amorphous InGaZnO₄, Ga atom (with a share of the trapped electrons; neighbours O at 1.82, 1.87 and 1.94 Å; nearest metal In at 2.57 Å; 2.69 Å from the defect) at an O vacancy holding one H (charge -1; as H on metal; the missing O was bonded to 1 In, 1 Ga and 2 Zn; nearest metals Zn at 1.9 Å, Zn at 2.1 Å, In at 2.7 Å, Ga at 2.7 Å and Zn at 3.1 Å) by LAK ΔSCF on r²SCAN geometries (remark: not checked against measurements; a learned potential made the glass; metals trap two of the electrons, and in HSE06 such forms are almost never as stable as charge +1; without the cell's charged background, about 0.2 eV higher per unit of positive charge) => core-level Ga 2p binding-energy shift (relative to its element's mean in the defect-free film) -0.74 eV